Calculated properties

C7Sn (P-43m) | r²SCAN+rVV10 (remark: doubtful: it includes the strain energy of another functional's geometry) | alloy formation energy referenced to the Fd-3m phases of tin and carbon 1338 meV per atom